Calculated properties

Formula & Symmetry & System & Functional & Remark & Electron-phonon resistivity at 300 K [μΩ cm] & experiment \\
\hline
Mg₃ZnAl₃Ge₂ & P6̄2m, hexagonal & - & r²SCAN & - & 23.7 & - \\
NiAl2 & Fm-3m & - & r²SCAN & - & 5.4 & - \\
NbWMo₂ & F4̄3m, cubic & - & GGA-PBEsol & - & 5.8 & - \\
Ti₃WZn₂ & P4/mmm, tetragonal & with the lattice vectors of Ti₃WAl₂ & r²SCAN & - & 39.2 & - \\
Nb3Al5 & Cmmm & - & GGA-PBEsol & - & 21.1 & - \\
ScHfZnCd & P4mm, tetragonal & - & r²SCAN & - & 46.5 & - \\
Rh₃Sn & I4/mmm, tetragonal & - & GGA-PBEsol & - & 49.0 & - \\
body-centered cubic vanadium metal & - & - & GGA-PBEsol & - & 24.1 & resistivity 19.9 μΩ cm (295 K, ideal, residual resistivity subtracted) \\
CaAuSi₃ & I4mm, tetragonal & with the lattice vectors of CaCuSi₃ & GGA-PBEsol & - & 18.0 & - \\
Ti3CuN & P63/mmc & on the lattice of Ti3AuN & GGA-PBEsol & doubtful & 89.1 & - \\
h-HfRuP & - & - & GGA-PBEsol & doubtful & 160.8 & - \\
Ti₆InGe & P6̄m2, hexagonal & - & r²SCAN & - & 106.9 & - \\